DFT results

Compound & Symmetry & System & Functional & Remark & Result \\
\hline
Si(100)-(2×1) with two H per dimer, one on each dimer atom & - & reaction RuCpEt(CO)2 → Ru(C5H5)Et(CO)* + CO (RuCpEt(CO)2 = dicarbonyl(cyclopentadienyl)(ethyl)ruthenium), lateral cell area 1.18 nm², under 10 Pa of gas & transition-state theory on r2SCAN+rVV10 & this method missed its lab check on sticking probabilities; a lower path may exist; with estimated vibrations & log10 of the net rate per site in s⁻¹, ignoring competing reactions (150 °C) -22.6; log10 of the net rate per site in s⁻¹, ignoring competing reactions (250 °C) -18.3; log10 of the net rate per site in s⁻¹, ignoring competing reactions (350 °C) -15.4; log10 of the net rate per site in s⁻¹, ignoring competing reactions (450 °C) -13.3 \\
O atom adsorbed on the clean Al(111) surface & - & areal density of adsorbates: 0.91 nm⁻² & RPBE & - & shortest bond from adsorbate O to surface Al 1.87 Å \\
Ga-substituted Al$_{0.83}$Sc$_{0.17}$N in the zinc blende structure, with a Ga cation site fraction of 8.33% & - & fully relaxed Al$_{36}$Sc$_{8}$Ga$_{4}$N$_{48}$ supercell, one special quasi-random structure & LDA & - & lattice constant a 4.428 Å \\
amorphous InGaZnO4 & - & Zn atom (neighbours O at 1.84, 1.87 and 1.96 Å; nearest metal Ga at 3.05 Å; 2.42 Å from the defect) at an O vacancy (charge +2; the missing O was bonded to 2 In and 1 Zn; nearest metals In at 1.9 Å, In at 2.3 Å, Zn at 2.4 Å, Ga at 3.4 Å and Ga at 3.5 Å) & LAK on r2SCAN geometries & such values missed their lab check; a learned potential made the glass; includes a lasting rearrangement of the glass & quadrupole coupling C_Q of ⁶⁷Zn 53.0 MHz; field-gradient asymmetry η 0.38 \\
isolated neutral Ne–Ru diatomic system & - & putative electronic ground state & scalar-relativistic r2SCAN & - & highest occupied orbital energy (1.1 Å apart) -4.43 eV; highest occupied orbital energy (1.2 Å apart) -4.41 eV; highest occupied orbital energy (1.3 Å apart) -4.38 eV; highest occupied orbital energy (1.4 Å apart) -3.89 eV; highest occupied orbital energy (1.5 Å apart) -3.98 eV; highest occupied orbital energy (1.6 Å apart) -3.88 eV \\
AlN & - & Mn$_{Al}$ defect & r2SCAN with HSE06 band edges & this method missed its lab check on levels & zero phonon line (electron capture at charge 0) 2.91 eV; relaxation energy (electron capture at charge 0) 0.78 eV; mean phonon energy (electron capture at charge 0) 86 meV; lower bound on the Huang Rhys factor (electron capture at charge 0) 9.0; classical barrier to nonradiative capture (electron capture at charge 0) 1.46 eV; emission width at 300 K (electron capture at charge 0) 0.63 eV \\
C6H6 adsorbed on Ru(10-15) & - & - & detailed balance with unit sticking on r2SCAN+rVV10//rev-vdW-DF2 & the same calculation in rev-vdW-DF2 missed its lab check on binding energies & log10 of the desorption rate constant in s⁻¹ (200 °C) -14.1; log10 of the desorption rate constant in s⁻¹ (300 °C) -8.8; log10 of the desorption rate constant in s⁻¹ (400 °C) -5.1 \\
silanol-terminated SiO$_{2}$ (α-cristobalite, (101) face) with 4.9 single ≡Si–OH sites per nm² & - & C atom (in C4H12NSi; bonded to 3 H and Si; one of 2 alike) of the adsorbed product of the step O-H* + SiMe2(NMe2)2 → O-SiMe2(NMe2)* + HNMe2, adsorbed at an areal density of 0.61/nm² & HSE06 ΔSCF on r2SCAN+rVV10 geometries & not checked against measurements; the product may have lower forms & core-level C 1s binding-energy shift (relative to C bonded to 3 H and Si in gaseous SiMe2(NMe2)2) 0.50 eV \\
aqueous-phase [YCl$_{2}$(H$_{2}$O)$_{6}$]+ & - & triangular dodecahedral, 2S+1 = 1 & ωB97M-V/SMD//B3LYP-D4 with 12 explicit outer waters & - & total intrinsic atomic orbital charge on the outer waters 0.40 e \\
4-methylamino-3-penten-2-one adsorbed on hydroxylated α-Al2O3(0001), with 15.3 bridging OH per nm² & - & intact molecule, surface coverage 0.73 nm^-2 & RPBE-D3//r2SCAN+rVV10 & not checked against measurements & adsorption energy (negative if bound) -0.98 eV \\
reaction Cu(P(CH3)3)* → Cu* + P(CH3)3* on Al-terminated θ-CuAl2(001) precovered with 10.9 Al per nm² & - & 1.46 nm² of surface per periodic cell & r2SCAN+rVV10//rev-vdW-DF2 & this method puts whole depositions too far uphill & reaction energy (each species adsorbed separately) -0.02 eV \\
polar orthorhombic HfO$_{2}$ & Pca2$_{1}$ & V$_{O}$–Mg$_{Hf}$, global-minimum configuration found for each charge state & HSE06 & not checked against measurements & transition level above valence band (0/-1) 4.50 eV; pressure coefficient of the transition level's height above the valence band (0/-1) 0 meV/GPa; pressure coefficient of the transition level's depth below the conduction band (0/-1) 8 meV/GPa \\
an extra K atom in amorphous AlN & - & charge +1, Fermi level at mid-gap, mean over cells' lowest sites & PBEsol on r2SCAN geometries & not checked against measurements; a learned potential made the glass; the glass settled further in some cells & solution energy (against bulk K) 0.77 eV; solution energy (against a free K atom) -0.16 eV \\
bixbyite In$_{2}$O$_{3}$ & Ia$\bar{3}$ & Fe$_{In}$ defect, global-minimum configuration found for each charge state & HSE06 & the supercell may bias an open shell's anisotropy; not checked against measurements & slope of the formation energy with tensile biaxial strain in the (001) plane (charge +2, Fermi level at the valence band top) 95 meV/%; slope of the formation energy with tensile strain under uniaxial stress along [110] (charge +2, Fermi level at the valence band top, minimum over orientations) 4 meV/%; slope of the formation energy with tensile strain under uniaxial stress along [110] (charge +2, Fermi level at the valence band top, maximum over orientations) 60 meV/% \\
boron outdiffusion at the molybdenum (110) surface & - & from the preferred subsurface site in the top 2.15 Å to the preferred adsorption site, at 1.8 B atoms per nm² & BEEF-vdW + harmonic transition-state theory on rescaled rev-vdW-DF2 geometries and vibrations & not checked against measurements & log10 of the rate constant in s⁻¹ (200 °C) 8.4; log10 of the rate constant in s⁻¹ (300 °C) 9.2; log10 of the rate constant in s⁻¹ (400 °C) 9.8 \\
gaseous GaCl3(PMe3) & - & name: trichloro(trimethylphosphine)gallium & binary-encounter-Bethe (BEB) theory on Hartree-Fock orbitals with an ωB97M-V threshold & not checked against measurements & peak total electron-impact ionization cross section 23.1 Å²; electron energy at the peak of the ionization cross section 72 eV \\
unmodified tungsten (110) & - & ordered monolayer of the phosphonic acid C12H24F3O3P (R-PO(OH)2 → RPO3H* + ½ H2, R = 12,12,12-trifluorododecyl), 2-molecule cell, 4.04 molecules/nm² & optB88-vdW on rev-vdW-DF2 geometries & this kind of calculation missed its lab check; such changes were mostly too negative; noisy by about 0.05 eV & change in work function on coating -1.78 eV \\
gas-phase dissociation AlH2(tBu) → AlH(tBu) + H & - & - & PBE0-D3(BJ)//ωB97X-D3(BJ) & not checked against measurements & bond dissociation energy at 0 K 3.34 eV \\
wz-GaN:Li,P with 12.5% Li and 12.5% P as percentages of all cation sites & - & fully relaxed Ga$_{36}$Li$_{6}$P$_{6}$N$_{48}$ supercell, one special quasi-random structure & r2SCAN+rVV10 & not checked against measurements & longitudinal sound speed along c at open circuit 7.59 km/s \\
shorted BaTiO$_{3}$-based FeCAP (P4mm phase, (001) orientation) with V(001) electrodes & - & 16 cation planes thick, ending in TiO2 below and BaO above, bcc V strained to fit the film, abrupt single-domain model, polarized away from the top interface & r2SCAN+rVV10 & not checked against measurements; the electrode is strained by up to 5.9%; carriers spilled into the film in r2SCAN+rVV10, so barriers and fields reflect a pinned band edge, not the interface & out-of-plane zero-field polarization of the structure in the film's middle 36.5 μC/cm²; electric displacement field in the film's middle 37.1 μC/cm² \\
SiH3(NMe2) adsorbed on bare TiN(111), ending in Ti & - & intact molecule, surface coverage 1.08 nm^-2 & r2SCAN+rVV10 & the slab's magnetism is unchecked; the slab's magnetism is probably much exaggerated; at best metastable, as a reacted form is lower in r2SCAN+rVV10 & shortest bond from adsorbate Si to surface Ti 2.54 Å; shortest bond from adsorbate N to surface Ti 2.24 Å; shortest bond from adsorbate H to surface Ti 1.84 Å; largest change in Si-H bond length on adsorption 0.223 Å; largest change in Si-N bond length on adsorption 0.141 Å; largest change in C-N bond length on adsorption 0.024 Å \\
V_O + F near the interface of a-SiO$_{2}$ on a-InGaZnO$_{4}$ (model 2) & - & 1.8 angstroms inside the SiO$_{2}$ (amorphous) from interface 2 & HISS & one site in one model; not checked against measurements & passivation reaction energy (negative if exothermic) exchanging atoms with F2 molecules (Fermi level at mid-gap of amorphous InGaZnO4) -4.16 eV; passivation reaction energy (negative if exothermic) from HF, releasing 1/2 H2 (Fermi level at mid-gap of amorphous InGaZnO4) -1.12 eV \\
Ir interstitial in a-WSi$_{2}$ & - & initially placed in the largest voids and relaxed, averaged over sites & r2SCAN & not checked against measurements; a learned potential made the glass & solution energy (against bulk Ir) -1.60 eV \\
otherwise H-covered Ge(001)-2×1 & - & reaction Si2H6(g) → SiH3* + SiH3* (dissociative adsorption; SiH3 goes to the Ge atom and SiH3 to the Si atom) at the two atoms of one dimer (bare Ge and bare Si), 2.56 nm² cell & transition-state theory on r2SCAN+rVV10 & this method missed its lab check on barriers & log10 of the rate of crossing the barrier in s⁻¹ (from the gas at 1 Torr, per free site, 300 °C) 0.3; log10 of the rate of crossing the barrier in s⁻¹ (from the gas at 1 Torr, per free site, 400 °C) 0.6; log10 of the rate of crossing the barrier in s⁻¹ (from the gas at 1 Torr, per free site, 500 °C) 0.8; log10 of the rate constant of crossing the barrier in s⁻¹ (from the adsorbed state, 300 °C) 6.9; log10 of the rate constant of crossing the barrier in s⁻¹ (from the adsorbed state, 400 °C) 7.7; log10 of the rate constant of crossing the barrier in s⁻¹ (from the adsorbed state, 500 °C) 8.3 \\
(CH$_{3}$)$_{3}$CN adsorbate on a Mo/Si-terminated (110) slab of tetragonal MoSi$_{2}$ & - & - & r2SCAN+rVV10//rev-vdW-DF2 & the same calculation in rev-vdW-DF2 missed its lab check & formation energy (against CH4(g), NH3(g) and H2(g)) 1.48 eV \\
the gas-phase dissociative ionization e⁻ + CF2=C=CF2 → C3F3⁺ + F + 2 e⁻ & - & parent molecule: tetrafluoroallene & ωB97M-V//ωB97X-D3(BJ) & - & thermochemical threshold energy at 0 K 13.15 eV \\
a regular Si-Si bond near the interface of nitrided SiO2 on Si(001) & - & 1.2 Å into the Si from interface 1, at a site bonded to 1 N + 3 Si & HISS & one site in one model; shallow levels aren't counted & stable charge across the gap of Si 0.00 e \\
amorphous-phase ZrO$_{2}$ & - & one Ar atom & rev-vdW-DF2 on r2SCAN+rVV10 geometries & not checked against measurements; a learned potential made the glass & solution energy at the lowest site (from the free gas, negative if bound, median over 5 cells) 1.35 eV \\
the reaction CHC* → C2* + H* on Ir(211) & - & - & rev-vdW-DF2 & this method missed its lab check & activation barrier from the adsorbed reactant 1.07 eV \\
amorphous multicomponent oxide with In, Ga and Zn cations in a mole ratio of 3:2:1 & - & O atom (bonded to 3 In and 1 Ga at 1.88 to 2.35 Å), quenched, defect-free, sample ID 1 & r2SCAN & such values missed their lab check; a learned potential made the glass & quadrupole coupling C_Q of ¹⁷O 1.68 MHz; field-gradient asymmetry η 0.78 \\
monoclinic (P21/c) Hf0.5Zr0.5O2 with Ti on 12.5% of the cation sites & - & clamped to the polar phase's (001) plane at +2% biaxial strain, in its own lowest orientation, one quasi-random Hf14Zr14Ti4O64 cell & PBEsol & not checked against measurements & mean static permittivity (at fixed strain) 21.5; static permittivity normal to the film (at fixed strain, with its long axis in the film's plane and its twofold axis in the film's plane) 25.2; mean optical permittivity 5.37; lowest principal static permittivity (at fixed strain) 17.3; middle principal static permittivity (at fixed strain) 21.9; highest principal static permittivity (at fixed strain) 25.3 \\
gaseous FeF(CO)2 & - & name: dicarbonylfluoroiron & B2GP-PLYP-D3(BJ)//ωB97X-D3(BJ) & a ground state's spin is unsure; spin-contaminated & electronic energy of the doublet relative to the quartet -0.37 eV \\